formula	system	functional	result
gaseous Mo(SiBrCl2)Br3	-	ωB97M-V//ωB97X-D3(BJ)	ground-state spin multiplicity 3
gaseous W(CO)5(py)⁺	cation of: pentacarbonyl(pyridine)tungsten	ωB97M-V//ωB97X-D3(BJ)	spin multiplicity of the ground state 2
gaseous WBr4F	-	ωB97M-V//ωB97X-D3(BJ)	ground-state spin multiplicity 2